compound & system & theory & remark & shortest bond length Al-Al [Å] & longest bond length Al-Al [Å] & bond length Al-F (to the adsorbate) [Å] \\
\hline
clean Al(111) surface & surface Al atom (bonded to 6 Al, and to F of the adsorbate; 0.4 Å above the adsorbate-free surface's top heavy atom) beside intact adsorbed WF6, surface coverage 0.91 nm⁻² & r2SCAN+rVV10 & partly dissociated, with a bond stretched by over 18%; at best metastable, as a reacted form is lower & 2.82 & 2.89 & 1.78 \\